Simulation summary

[r2SCAN meta-GGA] Hf₃Si (Pm3̄m, cubic), (111) facet, slab thickness = 9.7 Å: mean nearest-neighbor separation = 2.940 Å, distance between the top and bottom atomic planes of the slab = 7.297 Å, shortest interatomic distance = 2.907 Å
[r2SCAN meta-GGA] Sn₄In₂PdSr₂ (I4/mmm, tetragonal), La_Sr defect, 1 out of 8: length of lattice vector a = 7.077 Å, lattice parameter c = 9.758 Å, mean distance between the dopant and its 12 nearest neighbours = 3.471 Å, relative variation of the volume per atom = -0.586 %
[DFT (PBEsol)] Mg₁₂B₂₃C (C2, monoclinic), middle impurity pair (remark: doubtful): E_int of the pair (< 0 for attraction) = -0.001 eV
[r2SCAN meta-GGA] AlTiSr₂O₆ (Fm3̄m, cubic), V_Sr⁰ defect, 40-atom supercell: mean outward displacement of first-shell atoms from the defect site = 0.055 Å, maximum displacement of a host atom from its unrelaxed position = 0.093 Å
[DFT-LDA] SnP2O6F2 (P-3): elastic stiffness constant C33 = 60.92 GPa, elastic stiffness constant C44 = 23.14 GPa, polycrystalline Poisson's ratio ν (Hill average) = 0.233
[DFT (PBEsol)] Ga₃Co₄Ge (R3, rhombohedral), Sb_Ge defect, 1 out of 4: N(E) within ~0.4 eV of EF = 0.859 states/eV per atom, electron spin polarization in an energy window around EF = -29.80 %, largest local spin magnetic moment μ_spin = 0.659 μB
[r2SCAN meta-GGA] NiSe (P4₂/mnm, tetragonal), (101) facet, slab thickness = 9.3 Å: N(E) within ~0.2 eV of EF = 0.806 states/eV per atom
[HSE06 hybrid DFT] MnCaF₆ (C2/m, monoclinic), (010) facet, slab thickness = 14.3 Å: magnetic moment per atom = 0.4 Bohr magnetons per atom
[r2SCAN meta-GGA] cotunnite-type MnF2 (Pnma), neutral Mn vacancy, 24-atom cell (remark: not the ground state): mean outward displacement of first-shell atoms from the defect site = 0.183 Å, maximum displacement of a host atom from its unrelaxed position = 1.313 Å
[optB86b-vdW] NiSe₂ (P3̄m1, trigonal), nanosheet, N = 3 layers: N(E) within ~0.2 eV of EF = 0.543 states/eV per atom
[HSE06 hybrid DFT] Ag3Cu (P4/nmm): computed energy band gap = 0.0 eV
[DFT (PBEsol)] CdSrRb₂As₂ (P4̄m2, tetragonal), Li_Cd defect, 1 out of 4: total spin magnetic moment of the cell = 0.992 μB, largest local spin magnetic moment μ_spin = 0.114 μB
[DFT (PBEsol)] Os₂SrO₆ (P3̄1m, trigonal) (remark: doubtful): mean bond length at the Os site for 6-fold coordination = 1.953 Å
[rVV10] SnZnTi₂ (I4/mmm, tetragonal), (100) facet, slab thickness = 8.0 Å: work function = 4.2 eV
[BEEF-vdW] Lu₅Ge₃C (P6₃/mcm, hexagonal), Ge_C⁰ defect, 36-atom supercell: N(E) within ~0.4 eV of EF = 0.454 states/eV per atom
[PET-OMAD-S (machine-learned potential)] Zn₃Hg₄Te₇ (Cm, monoclinic), Cu_Hg defect (site 4 of 4), 1 out of 12: substitution energy E_sub = 0.3 eV
[HSE06 hybrid DFT] MgTlF3 (Pm-3m): computed largest eigenvalue gap in the neighborhood of the Fermi level = 5.240 eV, computed HOMO-LUMO energy gap ΔEHL = 5.240 eV
[DFT (PBEsol)] ZnPdRh₂Sc₄ (R3̄m, rhombohedral), Zr_Sc defect (next to 1 Pd, 4 Rh and 3 Zn), 1 out of 16: N(E) within ~0.4 eV of EF = 0.630 states/eV per atom
[r2SCAN meta-GGA] InNi₅P (P4/mmm, tetragonal), S_P defect, 1 out of 4 (remark: doubtful: the average over energy may be far from the value at the Fermi level itself, and can even change the other way): N(E) within ~0.4 eV of EF = 0.406 states/eV per atom
[DFT (PBEsol)] Bi₄Sc₄TeSe₃ (I4mm, tetragonal): N(E) within ~0.4 eV of EF = 0.312 states/eV per atom
[DD-PBE0] Ca2Ta2O7 (Fd-3m), Bi substituting for Ta, 1 in 8 (remark: doubtful): computed largest eigenvalue gap in the neighborhood of the Fermi level = 2.646 eV
[PET-MAD-S 1.6 (machine-learned potential)] RuMgAs (P6̄2m, hexagonal), (101̄0) facet, slab thickness = 5.8 Å: surface energy γ = 1.5 J m-2
[r2SCAN meta-GGA] Cu₅Pt (P2/m, monoclinic), (001) facet, slab thickness = 18.7 Å: computed energy band gap = 0.0 eV
[MACE-MPA-0 (machine-learned potential)] Co3Pd (P63/mmc), (0001) surface, 8.2 Å film: surface energy γ = 1.8 J m-2
[r2SCAN+SOC] RuCrNb₂ (P4/mmm, tetragonal), (110) facet, slab thickness = 4.4 Å: magnetic moment per atom = 0.5 Bohr magnetons per atom
[rMS-RPBEl] CuPt₂ (Cmcm, orthorhombic), (001) facet, slab thickness = 5.8 Å: N(E) within ~0.2 eV of EF = 1.241 states/eV per atom
[DFT (PBEsol)] NiMn₂Pt₆Fe₃ (C2/m, monoclinic) (remark: not the ground state): magnetic moment per atom = 1.5 Bohr magnetons per atom
[PET-OMat-S (machine-learned potential)] ScPt2Si2 (P4/nmm) (remark: without LO-TO splitting): highest optical phonon frequency at Γ = 444 cm-1
[r2SCAN meta-GGA] AlHf₄P (I422, tetragonal), (100) facet, slab thickness = 9.8 Å: mean nearest-neighbor separation = 2.678 Å, distance between the top and bottom atomic planes of the slab = 8.226 Å, shortest interatomic distance = 2.591 Å
[HSE06 hybrid DFT] Al₄CuMo (P4/mmm, tetragonal): N(E) within ~0.4 eV of EF = 0.398 states/eV per atom
[r2SCAN+rVV10] Ni₃Co₄Pt (Pmm2, orthorhombic): magnetic moment per atom = 1.3 Bohr magnetons per atom
[HSE06 hybrid DFT] TaNbNi (Fddd): N(E) within ~0.4 eV of EF = 0.798 states/eV per atom